Computed values

r2SCAN meta-GGA gives Nd2WC2 in P42/mnm an elastic stiffness C11 of 264 GPa, an elastic stiffness C12 of 84.6 GPa, an elastic stiffness C13 of 91.4 GPa, an elastic stiffness C33 of 196 GPa, an elastic stiffness C44 of 71.2 GPa and an elastic stiffness C66 of 85.4 GPa.
r2SCAN meta-GGA predicts that Y8Zn2Ga in C2/m, monoclinic has an elastic stiffness C11 of 82.2 GPa, an elastic stiffness C12 of 30.2 GPa, an elastic stiffness C13 of 40.7 GPa, an elastic stiffness C22 of 85.5 GPa, an elastic stiffness C23 of 38.6 GPa and an elastic stiffness C33 of 72.2 GPa.
r2SCAN meta-GGA predicts that TaNbMo4 in Cmmm has an elastic stiffness C44 of 92.9 GPa, an elastic stiffness C55 of 148 GPa and an elastic stiffness C66 of 93.7 GPa.
r2SCAN meta-GGA gives Y4AsPSe2 in P2/m an elastic stiffness C11 of 154 GPa, an elastic stiffness C12 of 41.9 GPa, an elastic stiffness C13 of 55.7 GPa, an elastic stiffness C22 of 155 GPa, an elastic stiffness C23 of 56.1 GPa and an elastic stiffness C33 of 132 GPa.